Computed values

With r2SCAN-D4//ωB97X-D3(BJ), we obtain for gaseous CF3CH2I (name: 1,1,1-trifluoro-2-iodoethane) an adiabatic IP of 9.72 eV.
With optB88-vdW//PBE0-D3(BJ), we obtain for the gas-phase reaction Al(iPr-amd)Cl2 → AlHCl2 + CH3CH(CH3)NC(CH3)NC(CH3)CH3 (iPr-amd: N,N'-diisopropylacetamidinate) (remark: not checked against measurements) a heat of reaction, ΔH, at 298 K of 290.1 kJ mol⁻¹.
Calculations on an O atom (bonded to 1 In and 2 Ga; 2.74 Å from the defect) at interstitial H (charge +1; as a hydroxyl; nearest metals Ga at 2.5 Å, Ga at 2.7 Å, In at 2.7 Å, In at 2.7 Å and Ga at 2.8 Å) in indium gallium oxide (amorphous, 1 In per 1 Ga) with HSE06 on r2SCAN geometries (remark: such values missed their lab check; a learned potential made the glass) yield a ¹⁷O C_Q of 6.33 MHz.
With ωB97X-D3(BJ), we obtain for gaseous Co(MeCp)H⁻ (triplet, anion of: hydrido(methylcyclopentadienyl)cobalt) a center-to-ligand d_min(Co–C) of 2.241 Å, a maximum centre-to-ligand Co–C distance of 2.262 Å, a central atom–ligand distance d(Co–H) of 1.638 Å and a H-Co-MeCp angle of 179 degrees.